DFT results

When Mn3O2(BO3) (space group No. 10) is calculated with HSE06 hybrid DFT, the maximum absolute local magnetic moment on Mn (atomic-sphere integration) is 4.23 μB.

We ran r²SCAN+rVV10 on BiHgN (space group No. 12) and found that its reflectivity at 450 nm is 41 %, its reflectivity at 550 nm is 40 %, its reflectivity at 633 nm is 43 % and its reflectivity at 650 nm is 42 %.

When SrCu2Ga5 (space group No. 71) is calculated with r2SCAN meta-GGA, the absolute value of the nuclear quadrupole coupling constant of copper is 5.50 MHz and the maximum copper nuclear quadrupole resonance (NQR) frequency is 2.79 MHz.

We ran r²SCAN+rVV10 on LaCuTe2 (space group No. 14) and found that its energy above the convex hull is 102 meV per atom, its cohesive energy (E_coh) is 4.47 eV per atom, its density is 6.60 g/cm³ and its formation energy per atom including spin-orbit coupling is -1.122 eV per atom.

We ran r2SCAN meta-GGA on Sr3RhTi2O9 (space group No. 164) and found that its saturation magnetisation μ_0M_s is 0.065 T and its spin polarization P at the Fermi energy is -100 %.

We ran r2SCAN meta-GGA on Sc6BiSb2Se3 (space group C2/m) and found that its elastic constant C46 is -10.0 GPa.

We ran r2SCAN meta-GGA on Zr5Ru4In (space group P4/mmm) and found that its volume-normalized absorption cross section of a small nanosphere in water (400–700 nm) is 11 μm²/μm³ and its volume-normalized absorption cross section of a small nanosphere in water (700–1350 nm) is 4.0 μm²/μm³.

We ran r2SCAN meta-GGA on Mg6AgAu5 (space group Cmmm) and found that its reflectivity at 450 nm is 87 %, its reflectivity at 550 nm is 87 %, its reflectivity at 633 nm is 85 % and its reflectivity at 650 nm is 85 %.

When C14H12BrN5O2 (space group P-1) is calculated with r²SCAN+rVV10, the energy offset between the first and second valence bands is 0.14 eV.

When VB3 (space group No. 38) is calculated with r2SCAN meta-GGA, the elastic constant C44 is 232 GPa, the elastic constant C55 is 220 GPa and the elastic constant C66 is 222 GPa.

When MnPdRhO6 (space group No. 163) is calculated with r2SCAN meta-GGA, the Mn–O nearest-neighbor distance is 1.93 Å, the Rh–O nearest-neighbor distance is 1.97 Å and the Pd–O nearest-neighbor distance is 1.99 Å.

When CaFePoO6 (space group No. 163) is calculated with r²SCAN+U, the m* of holes parallel to the (001) plane is 3.5 m_0 and the m*h,∥c is 6.3 m_0.

We ran r²SCAN+rVV10 on K2PbSnBr6 (space group No. 146) and found that its Vzz at the Pb nucleus is 1.11 ×10²¹ V/m², its asymmetry parameter of the electric field gradient at Pb is 0.00, its Vzz at the Sn nucleus is 0.145 ×10²¹ V/m² and its asymmetry parameter of the electric field gradient at Sn is 0.00.

When MgMn5O8 (space group I-4m2) is calculated with r²SCAN+U, the effective mass of conduction electrons within the a–b plane is 0.98 m_0 and the electron mass parallel to the c-axis is 5.7 m_0.

When HoRh2B2C (space group I4/mmm) is calculated with r2SCAN meta-GGA, the avg. Im ε_inter for λ from 800 to 2500 nm is 23.

We ran r2SCAN meta-GGA on ZnIn3Ga3Ge2 (space group P-62m) and found that its L* is 93, its redness (a*) is -1, its b* is 0.00 and its CIELAB chroma C* is 1.

We ran r2SCAN meta-GGA on UPd2Ge2 (space group I4/mmm) and found that its absolute value of the nuclear quadrupole coupling constant of germanium is 26.2 MHz and its maximum germanium nuclear quadrupole resonance (NQR) frequency is 4.36 MHz.

When La6InGa (space group No. 123) is calculated with r2SCAN meta-GGA, the absolute value of the nuclear quadrupole coupling constant of gallium is 2.32 MHz and the maximum gallium nuclear quadrupole resonance (NQR) frequency is 1.16 MHz.

When Na2PuZr2Se6 (space group No. 12) is calculated with r²SCAN+rVV10, the ΔHf is -1.6 eV per atom.

We ran r²SCAN+rVV10 on K4Y3SbSe8 (space group No. 166) and found that its ΔHf is -1.7 eV per atom.

When ErH2Cl (space group No. 164) is calculated with r²SCAN+rVV10, the erbium 5d occupation number per atom is 1.9, the hydrogen 1s occupation number per atom is 1.2, the mean energy of the filled hydrogen 1s states measured from the valence band edge is -4.35 eV, the chlorine 3p occupation number per atom is 5.3 and the mean energy of the filled chlorine 3p states measured from the valence band edge is -4.48 eV.

We ran r2SCAN meta-GGA on BiInSbO6 (space group No. 102) and found that its bismuth 6s density of states at the Fermi energy per eV per bismuth atom is 0.56, its bismuth 6p density of states at the Fermi energy per eV per bismuth atom is 0.011, its indium 5s density of states at the Fermi energy per eV per indium atom is 0.010, its indium 5p density of states at the Fermi energy per eV per indium atom is 0.020, its antimony 5s density of states at the Fermi energy per eV per antimony atom is 0.017 and its antimony 5p density of states at the Fermi energy per eV per antimony atom is 0.025.

When Mn5Ti3O16 (space group Cm) is calculated with r²SCAN+U, the ⟨q_Bader⟩(Mn) is 2.01 e, the ⟨q_Bader⟩(Ti) is 2.36 e and the ⟨q_Bader⟩(O) is -1.07 e.

When Cu15Ga (space group No. 123) is calculated with r2SCAN meta-GGA, the resistivity–mean free path product along the worst axis is 8.44 ×10⁻¹⁶ Ω m².